Calculated properties

Ga2InO6Sc in Imm2 was studied in LDA (remark: doubtful: it includes the strain energy of another functional's geometry), where its ΔHf equals -2.66 eV per atom.
Within HSE06, the point defect V_Ni (q = 0) in Mg11NiSr in C2/m (52-atom supercell, referenced to the pure elements) (remark: doubtful: it includes the strain energy of another functional's geometry) is found to have an E_f of 0.87 eV.
Within mBEEF, the point defect O_i (q = 0) in MoTa in P4/nmm (Ta-rich environment, 32 atoms per supercell) (remark: doubtful: it includes the strain energy of another functional's geometry) is found to have an E_f of -1.82 eV.
Within PBEsol, the (110) surface of Fe4PtPd2Ni3 in P4mm (3.7 Å film) is found to have an E_surf of 2.34 J/m².
Within PBEsol, the point defect I_Te (next to 3 Ge and 3 Te) in GST-124 in R-3m (6.25% I-doped, at a (0001) biaxial strain of +1.5% (ordered structure's axes)) is found to have a density of states within about 0.4 eV of the Fermi energy of 0.435 states/eV per atom.
A neutral Sn-on-As antisite (site 1 of 2) in Sn4As3S in Cmmm (32-atom cell) was studied in HISS, where its density of states within about 0.4 eV of the Fermi energy equals 0.346 states/eV per atom.
A neutral Rh vacancy in a sheet of RhGaSe3 (20-atom cell) was studied in r²SCAN (remark: doubtful: the cell, or its vacuum, may be too small for this result), where its average outward relaxation of the first-neighbor shell around the defect equals 0.144 angstrom and its largest displacement of a host atom equals 0.707 angstrom.
Within HSE06, the point defect Se_i (q = 0) in MgScSe2 in P-3m1 (36-atom supercell, referenced to the pure elements) (remark: doubtful: it includes the strain energy of another functional's geometry) is found to have an E_f of 0.90 eV.
Within HSE06, an IrLuSn(10-10) slab in P-62m (19.3 Å thick film) is found to have a vacuum work function of 3.82 eV.
Ni substituting for Co (next to 9 Co and 3 Rh) in RhCo2Ag in P3m1 (1 in 18) was studied in PBEsol, where its substitution energy equals 0.06 eV.
Within r²SCAN, S8Sn3Ti in R-3m is found to have a unit-cell edge length a of 7.371 angstrom and a c lattice constant of 17.49 angstrom.
a CaLa2Pt2(100) slab in P4/mbm (7.9 Å thick film) was studied in HSE06, where its calculated energy gap equals 0.00 eV.